Calculated properties

[PBEsol] Sn2Sb2Se5 (Cm), +2.4% biaxial strain parallel to (001): theoretical bandgap = 0.0 eV